DFT results

NaBiHf2O6 (space group Imm2)
functional: DFT-LDA
remark: doubtful: it includes the strain energy of another functional's geometry
energy of formation: -3.01 eV per atom

tetragonal Al3BaGa4 (space group P4/mmm)
functional: GGA-PBEsol
energy of formation: -0.24 eV per atom

monoclinic AlLu2O6Sc (space group C2/m)
functional: MACE-MPA-0 (machine-learned potential)
energy of formation: -3.55 eV per atom

tetragonal CsO2RbZn (space group I4mm)
functional: DFT-LDA
energy of formation: -1.41 eV per atom

monoclinic F4KTl3 (space group Pm)
functional: r²SCAN
energy of formation: -2.12 eV per atom

trigonal Na4S3Se (space group P3m1)
functional: HSE
energy of formation: -0.92 eV per atom

GaB4P4Sb (space group Imm2)
functional: DFT-LDA
remark: doubtful: it includes the strain energy of another functional's geometry
energy of formation: -0.10 eV per atom

rhombohedral Cu3Pt4 (space group R3)
functional: DFT-LDA
remark: doubtful: it includes the strain energy of another functional's geometry
energy of formation: -0.07 eV per atom

monoclinic Li2Se2SnTe2Zn (space group C2)
functional: PET-OMat-S (machine-learned potential)
energy of formation: -0.69 eV per atom

rhombohedral Rb4SeTe (space group R-3m)
functional: r²SCAN+D3(BJ)
energy of formation: -1.24 eV per atom

tetragonal As2NbSi2Ta (space group P4mm)
functional: r²SCAN+SOC
energy of formation: -0.60 eV per atom

trigonal AlBaGe2In (space group P3m1)
functional: PET-OMAD-S (machine-learned potential)
energy of formation: -0.34 eV per atom